First-principles data

| crystal | space group | method | Ca 3d contribution to N(E<sub>F</sub>) in states per eV per Ca atom | Pd 4d contribution to N(E<sub>F</sub>) in states per eV per Pd atom | Al 3p contribution to N(E<sub>F</sub>) in states per eV per Al atom |
|---|---|---|---|---|---|
| tetragonal Al<sub>3</sub>CaPd | I4mm | r2SCAN meta-GGA | 0.36 | 0.17 | 0.38 |